According to r2SCAN with a full core hole, an O atom (neighbours In at 2.15 Å (which has 6 O), In at 2.17 Å (5 O), In at 2.28 Å (6 O), In at 2.37 Å (5 O); 2.5 Å from the defect) at an O vacancy (charge +2; the missing O was bonded to 3 In; nearest metals In at 2.3 Å, In at 2.7 Å, In at 2.8 Å, Zn at 2.9 Å and Zn at 3.0 Å) in amorphous In-Zn-O with In:Zn = 2:1 (1 eV broadening, energies calibrated against the measured ZnO peak) (remark: not checked against measurements; a learned potential made the glass; includes a lasting rearrangement of the glass) has a σ_peak (O K-edge absorption, 1st of 3 peaks) of 0.93 Mb, an oxygen K-edge photoabsorption cross section at peak 2 of 3 of 0.66 Mb and an O K-edge absorption cross section at the 3rd of 3 peaks of 0.81 Mb.
According to r2SCAN+rVV10, polar orthorhombic (Pca21) HfO2 with Sc on 6.25% of the cation sites and compensating vacancies on 1.56% of the O sites (uniform cation-plane-crossing switching path through Pbcm (oxygen crosses), (111) film, ε_biax = -2%, one quasirandom Hf30Sc2O63 cell) (remark: not checked against measurements) has a ferroelectric switching energy barrier of 149.7 meV per formula unit, an energy of the switched state relative to the initial state, with the dopant sites unchanged of 7.6 meV per formula unit, a half the switched polarization along c of 66.5 μC/cm² and an out-of-plane spontaneous polarization of 39.6 μC/cm².
According to RPBE on r2SCAN geometries, Ag_i in amorphous TaC (atom relaxed after insertion at the largest voids, unweighted mean over sites) (remark: the same calculation in r2SCAN missed its lab check; a learned potential made the glass; other atoms move most in some hops; an estimate, as the glass settled further at some sites; the glass settled further at some sites; some hops don't start from their lowest state; single hops understate the barrier to diffusion) has a saddle-point energy of the lowest-barrier hop relative to bulk Ag of 2.65 eV.
According to r2SCAN+rVV10//rev-vdW-DF2, the reaction Mo((CH3)3CN)2(N(CH3)2)2* + O* → Mo((CH3)3CN)2(CH3NCH2)(N(CH3)2)* + OH* on Mo(321) precovered with 7.8 O per nm² (cell cross-section 1.67 nm^2) (remark: the same calculation in rev-vdW-DF2 missed its lab check on clean surfaces' barriers; the layer rearranges into a higher form than its reference, and a lower one may exist; the clean surface's cell may differ in width; the clean surface's value is doubtful) has a ΔE_a,app (covered − clean), with gas-phase reference states of 3.42 eV.
According to DFT-PBEsol, non-polar orthorhombic (Pbcn) Hf0.75Zr0.25O2 with Al on 6.25% of the cation sites and compensating vacancies on 1.56% of the O sites (stress-free, one quasi-random Hf23Zr7Al2O63 cell) (remark: not checked against measurements) has a relative energy with respect to the ferroelectric Pca2_1 phase of 58.4 meV per formula unit.
According to r2SCAN with HSE06 band edges + a polaron self-interaction correction, a potassium substitutional on aluminum in monoclinic YAl3N4 in #8 (ordered alloy, Wyckoff position 2a, coordinated by 4 N at an average distance of 1.95 Å) (remark: the host's gap may be too narrow) has a trap level E_t − E_v (-/2-) of 1.57 eV and a trap depth E_c − E_t (-/2-) of 2.13 eV.
According to HSE06 on r2SCAN geometries, an In atom (bonded to 5 O; 2.88 Å from the defect) at an O vacancy holding two H (charge 0; as two H on metals; the missing O was bonded to 3 In; nearest metals In at 1.8 Å, In at 2.3 Å, In at 2.4 Å, In at 3.1 Å and In at 3.3 Å) in amorphous In-Zn oxide (In:Zn = 5:1) (remark: such values missed their lab check, which had only other elements; a learned potential made the glass) has a ¹¹⁵In quadrupolar coupling constant C_Q of -262 MHz.
According to DFT-HSE06, a fluorine substitutional on oxygen adjacent to a fluorine substitutional on oxygen in rutile (titanium(IV) oxide) (charge +1, spin 1/2, about C1 symmetry, nucleus: O with 3 Ti at 1.90 to 2.03 Å, 2.03 Å from the atom with the most spin) (remark: this charge is never the stable one) has a ¹⁷O HFC principal value A_ii (lowest in magnitude) of 1.23 MHz, a ¹⁷O A-tensor eigenvalue of intermediate magnitude of 7.27 MHz, a principal component of A(¹⁷O) with the largest absolute value of 8.26 MHz and a core contribution to the ¹⁷O Fermi contact term of -1.17 MHz.
According to optB88-vdW//rev-vdW-DF2, adsorbed CH3CH(CH3)OH → adsorbed CH3CH(CH2)OH + adsorbed H on Ru(0001) bearing 3.1 Me-amd ligands per nm² (1.59 nm² cell, Me-amd: N,N'-dimethylacetamidinate) (remark: the same calculation in rev-vdW-DF2 missed its lab check on clean surfaces' barriers; the barrier may be too high, as the path starts above the reactants' lowest state) has a reaction barrier measured from the adsorbed reactant of 1.35 eV and a transition-state level on the energy profile, with the gas-phase reactant as zero of 0.81 eV.
At the harmonic transition-state theory on r2SCAN+rVV10//rev-vdW-DF2 level, the surface step CH2C* → CH2* + C* over Al/Cu-terminated θ-CuAl2(101) (remark: the same calculation in rev-vdW-DF2 missed its lab check on barriers; the surface itself rearranges) shows a log10 of the forward rate constant in s⁻¹ at 200 °C of -3.9, a log10 of the forward rate constant in s⁻¹ at 300 °C of -0.9, a log10 of the forward rate constant in s⁻¹ at 400 °C of 1.2 and a log10 of the reverse rate constant in s⁻¹ at 300 °C, per site at unit coverages of 1.6.
According to DFT (LDA), Al,P-codoped polar orthorhombic Hf0.5Zr0.5O2 (Pca2₁) with 3.12% Al and 3.12% P on the cation sites (stress-free, one SQS (Hf15Zr15AlPO64), homogeneous switching, polar layers become spacers and spacers become polar) (remark: not checked against measurements) has an energy of the switched state relative to the initial state, with the dopant sites unchanged of -12.4 meV per formula unit and a half the switched polarization along c of 48.0 μC/cm².
At the DFT-r2SCAN level, a tantalum substitutional on zirconium adjacent to an oxygen-site vacancy in monoclinic zirconium(IV) oxide in #14 (charge +1, on the O site with 4 Zr at 2.15 to 2.27 Å, atom: Ta with 6 O at 1.94 to 2.24 Å, part of the defect) (remark: the vacancy's electrons may be shared out unevenly) shows a ground-state Bader charge of Ta of 2.46 e.
According to DFT-r2SCAN, an O atom (bonded to 2 In, 1 Ga and 1 Zn; 3.10 Å from the defect) at an O vacancy with one H 3.8 Å away (charge -1; as H on metal; the missing O was bonded to 1 Ga and 2 Zn; the metals nearest to the vacant site are In at 1.6 Å, In at 1.8 Å, Zn at 1.9 Å, Zn at 3.5 Å and In at 3.6 Å) in a-In–Ga–Zn–O with cation ratio In:Ga:Zn = 5:1:3 (remark: such values missed their lab check; a learned potential made the glass; it may ionize in a larger cell; metals trap two of the electrons, and in HSE06 such forms are almost never as stable as charge +1) has a ¹⁷O quadrupolar coupling constant C_Q of 1.95 MHz and a η_Q of 0.50.
According to DFT-HSE06, polar orthorhombic (Pca21) HfO2 with Ho on 6.25% of the cation sites and compensating vacancies on 1.56% of the O sites (stress-free, Hf30Ho2O63 SQS supercell, one configuration) (remark: not checked against measurements) has a cell length a of 5.260 Å, a lattice constant b of 5.050 Å and a c of 5.091 Å.
At the r2SCAN+rVV10//rev-vdW-DF2 level, the surface reaction (CH3)3CNH2(ads) → CH3C(CH2)(CH3)NH2(ads) + H(ads) on Rh(111) precovered with 1.9 ethylcyclopentadienyl groups per nm² (cell cross-section 1.57 nm^2) (remark: the same calculation in rev-vdW-DF2 missed its lab check on clean surfaces' barriers; any barrier to entering the layer is left out; the slab's lower magnetic state isn't used) shows a transition-state level on the energy profile, with the gas-phase reactant as zero of -0.54 eV.
At the DFT-r2SCAN level, an O atom (bonded to 1 In, 2 Ga and 1 Zn; 2.98 Å from the defect) at interstitial H (charge +1; as a hydroxyl; nearest metals Ga at 2.4 Å, Ga at 2.5 Å, Zn at 2.9 Å, In at 3.1 Å and Ga at 3.2 Å) in a-In–Ga–Zn–O with cation ratio In:Ga:Zn = 1:2:1 (remark: not checked against measurements; a learned potential made the glass; without the cell's charged background, about 0.2 eV higher per unit of positive charge; with the core hole its sign may differ) shows an initial-state O 1s core-level binding energy shift relative to the O average in the defect-free film of 0.04 eV and an O 1s BE shift (initial state only, same atom, defective minus pristine) of 0.14 eV.
At the PBEsol ΔSCF on r2SCAN+rVV10 geometries level, a surface Si atom (bonded to 2 Si and Ge, and to F of the adsorbate; 3.5 Å below the adsorbate-free surface's top heavy atom) beside reacted F2 (split into 2 × F (on Si)) on (100)-oriented Si0.5Ge0.5 in the 2×1 dimer reconstruction with one chemisorbed Cl at every dimer atom (surface coverage 0.82 nm⁻²) (remark: one random arrangement of the alloy; other products may be lower) shows a BE(Si 2p3/2) relative to E_vac of the surface prior to adsorption (single-line experimental calibration) of 106.26 eV and a binding energy offset of the silicon 2p3/2 photoemission peak from the substrate's own peak of 0.89 eV.
According to rev-vdW-DF2 on r2SCAN+rVV10 geometries, the reaction La-O + NH3 → La-NH2 + H-O of one molecule with one La-O bond in amorphous phase of La2Si2O7 (at one 2.16 Å bond selected for low transition-state and product energies, attacked La coordinated by 6 O, leaving O by 3 La, La–O–La angles of 127° and 138° to the breaking bond) (remark: barely checked against measurements; a learned potential made the glass; probably about 0.2 eV too low, to judge by coupled cluster on molecules; the search is unsure in glasses with a metal; the attacked bond doesn't fully break) has an E(TS) − E(free molecule) − E(empty glass) of 0.04 eV and an activation energy relative to the molecule's lowest-energy state next to the bond of 1.04 eV.
At the DFT-r2SCAN level, an O atom (bonded to 2 Ga and 1 Zn; 3.80 Å from the defect) at an O vacancy with two H 3.4 and 5.8 Å away (charge +2; as one H on metal and a hydroxyl; the missing O was bonded to 2 Ga and 1 Zn; the metals nearest to the vacant site are Ga at 1.7 Å, Ga at 2.0 Å, Zn at 2.2 Å, Ga at 3.3 Å and Zn at 3.4 Å) in amorphous Ga-Zn-O with Ga:Zn = 2:1 (remark: not checked against measurements; a learned potential made the glass; includes a lasting rearrangement of the glass; without the cell's charged background, about 0.2 eV higher per unit of positive charge; with the core hole its sign may differ) shows an initial-state O 1s core-level binding energy shift relative to the O average in the defect-free film of -0.10 eV and an O 1s BE shift (initial state only, same atom, defective minus pristine) of 0.10 eV.
At the r2SCAN-D4//ωB97X-D3(BJ) level, the gas-phase dissociative electron attachment e⁻ + SnMe3(NiPr2) → SnMe2(NiPr2)⁻ + CH3 (remark: not checked against measurements) shows an E_th (thermochemical, 0 K) of 0.82 eV.
According to DFT-HSE06, near-interfacial oxygen vacancy in the HfO2/GaN(0001) system (a-HfO2/GaN(0001) Ga-face, interface 1, 3.3 Å into the a-HfO2, site bonded to 4 Hf) (remark: one site in one model; this method missed its lab check) has an isotropic part of the 177Hf hyperfine tensor at the atom with the largest spin, charge state -1 of 199.9 MHz.
According to DFT-r2SCAN, Cr on La's site in hexagonal La2O3 in P-3m1 (net spin 2 μB at charge +1 and 3 μB at charge 0) (remark: the host also self-traps holes; such values missed their lab check) has a PL band width W(0 K) for hole capture by the 0 state of 0.54 eV.
At the PBEsol at r2SCAN's lattice level, a beryllium substitutional on gallium adjacent to a tellurium substitutional on arsenic in CuAu-I ordered In0.5Ga0.5As in #115 (alternating In and Ga (001) layers (actual alloy largely disordered), q = 0, point group Cs) shows an average Be–As bond length (3 bonds of the defect Be, 64-site supercell, single k-point) of 2.286 Å.
At the DFT-PBEsol level, an adsorbed Ag monomer on compressively strained W(110) (1.5%, biaxial) (remark: not checked against measurements) shows an E_a for hopping along the fast-diffusion direction of 0.214 eV.
At the r2SCAN-D4/SMD//B3LYP-D4 level, the Si-N bond-breaking reaction in wet etching of silicon nitride by aqueous H3PO4 plus H3O⁺ (cluster model Si(NH2)3-N(SiH3)2) (1 M pre-complexed etchant, +3 explicit H2O, associative route) (remark: this method missed its lab check) shows a relative Gibbs energy of the pre-reactive complex (25 °C, separated reactants as zero) of -28.9 kJ/mol, a Gibbs free energy of the first transition state (Si-O bond formation) relative to the separated reactants at 25 °C of -10.9 kJ/mol, a free energy of intermediate 1 (adduct) at 25 °C with respect to the separated reactants of -90.8 kJ/mol, a Gibbs free energy change from the separated reactants to the second intermediate, an adduct, at 25 °C of -72.7 kJ/mol and a ΔG(isolated reactants → TS3) at 25 °C with the Si-O bond forming in TS3 of -63.5 kJ/mol.
According to HISS, an ordinary near-interface As–As bond in Al2O3/GaAs(001) (As-terminated substrate) (1.5 Å into the GaAs from interface 2, the lower As-terminated (001) face of GaAs against Al2O3, total charge 0, reaction: among the atoms of As-As + H2, a step that breaks As-As, As-H, As-H, O-Al and Al-H and forms As-H, As-H and As-H) (remark: one path at one site in one model; a more direct path may be much lower; an end point may not be fully relaxed; more than one step, with one saddle converged; not checked against measurements) has an energy barrier from the initial state to the transition state of 1.10 eV and a reverse energy barrier of 1.41 eV.
At the r2SCAN+rVV10 level, the reaction Sn* + 4 F* + 2 CH3OH(g) → Sn vacancy + SnF2(OCH3)2(g) + 2 HF(g) at a top Sn atom (originally bonded to 5 O and 1 F) on fluorinated rutile SnO2(110), with 9.3 F per nm² (1.29 nm² cell) (remark: this method missed its lab check on which materials etch; sensitive to the slab's thickness) shows a ΔE_overall per atom removed of 6.45 eV.
According to DFT-PBEsol, the Ruddlesden–Popper (RP) compound Ba5Ti4O13 (stress-free, space group Fmm2, the ideal Ruddlesden-Popper cell's axes a ≤ b) (remark: not checked against measurements) has a mean bridging-anion bond angle between neighbouring octahedra of 174.0 ° and a maximum deviation of the cell angles from 90° of 0.1 °.
At the DFT-HSE06 level, Cr on Zn's site in MgZnSe2 in P-4m2 (an ordered alloy) (remark: this method missed its lab check on levels) shows a zero-phonon line for electron capture in charge state +1 of 2.19 eV, a reorganisation energy λ for electron capture by a centre of charge +1 of 0.40 eV, a mean phonon energy ħω for electron capture at q = +1 of 30 meV, a lower-bound estimate of the Huang–Rhys parameter S for electron trapping in charge state +1 of 13.5, a classical ΔE_b for nonradiative electron capture at charge +1 of 1.99 eV and an emission maximum assuming radiative electron capture by a center of charge +1 of 1.79 eV.
At the DFT-r2SCAN level, a Zn atom (bonded to 5 O; 3.70 Å from the defect) at interstitial H (charge +1; as a hydroxyl; nearest metals Ga at 2.6 Å, Ga at 2.6 Å, In at 2.7 Å, Zn at 2.8 Å and Ga at 2.8 Å) in amorphous In-Ga-Zn oxide (In:Ga:Zn = 2:3:1) (remark: such values missed their lab check; a learned potential made the glass; includes a lasting rearrangement of the glass) shows a ⁶⁷Zn NMR quadrupolar coupling parameter C_Q of 18.4 MHz and a η_Q of 0.65.
At the r2SCAN+rVV10 level, the reaction O-H* + ZnEt2 → O-ZnEt* + C2H6 (first ligand exchange) on β-Ga2O3(010) terminated by 5.8 singly coordinated and 5.8 bridging OH per nm² (slab area 1.37 nm² per cell) shows a top of the slab's occupied states referenced to vacuum before the step of -6.92 eV, an E_LUMO − E_vac of the slab before reaction of -3.52 eV and a change in the supercell dipole moment along the outward surface normal from the pre-reaction surface to the TS of -0.12 e Å.
According to DFT-r2SCAN, Be on Ga's site next to Si on Ga's site in zinc-blende GaAs in F-43m (charge 0, Cs symmetry, local vibrational mode: the 6th highest of 6) has a harmonic frequency of 364 cm-1 and a harmonic wavenumber for ²⁸Si → ³⁰Si isotopic substitution at the Si atom of the defect of 354 cm-1.